First-principles data

| Formula | Symmetry | Case | Functional | Remark | Result | measured |
|---|---|---|---|---|---|---|
| lithium hexafluorosilicate | P3̄1m, no. 162 | - | optB86b-vdW | - | formation energy per atom -3.23 eV atom⁻¹ | Li2SiF6 (P321): formation enthalpy = -704.4 kcal/mol, or -3.394 eV/atom (298 K) |
| Sc₂OSeF₂ | R3̄m, no. 166 | - | PET-OMat-S (machine-learned potential) | - | mean atomic volume 13.6 Å^3/atom | - |
| TaCu3 | Fm-3m | - | PBEsol+SOC | - | calculated energy band gap 0.00 eV | - |
| MgCdZnSe₃ | P6₃mc, no. 186 | - | r²SCAN | - | crystallographic density Dx 4.685 g/cm³; mean NN distance 2.528 Å; a-axis length 4.178 Å; unit-cell edge length c 20.59 Å; average Se-site bond length (4 nearest neighbors) 2.565 Å | - |
| Ca4In | I4/m | - | r²SCAN | doubtful: the k-mesh, or the interpolation on it, may be too coarse | a-axis length 9.827 Å; unit-cell edge length c 3.837 Å | - |
| Pt₂CuGa | I4/mmm, no. 139 | - | GGA-PBEsol | - | θD from the mean sound velocity 296.7 K | - |
| Ti2Ag | I4/mmm | +2% uniaxial strain along [100], other dimensions held | LDA | without LO-TO splitting | highest Γ-point phonon frequency 289 cm^-1 | - |
| BaSr5Si2O10 | Fmm2 | -1.2% biaxial strain in the (001) plane | HISS+SOC | - | calculated lowest direct bandgap 6.103 eV | - |
| MgPb2SSe2 | Cmc21 | - | WC | doubtful: it includes the strain energy of another functional's geometry | formation energy per atom -0.75 eV atom⁻¹ | - |
| Rb₂Sb₂STe₃ | P1, no. 1 | - | HSE | - | calculated energy band gap 1.80 eV | - |
| SrCdZn₂Si₂ | P3̄m1, no. 164 | - | GGA-PBEsol | - | crystallographic density Dx 5.417 g/cm³; mean NN distance 2.647 Å; a-axis length 4.229 Å; unit-cell edge length c 7.658 Å; average Cd-site bond length (12 nearest neighbors) 2.960 Å | - |
| Nb₂WMo | Fm3̄m, no. 225 | - | r²SCAN | - | crystallographic density Dx 11.54 g/cm³; mean NN distance 2.792 Å; a-axis length 6.447 Å; average Nb-site bond length (8 nearest neighbors) 2.792 Å | - |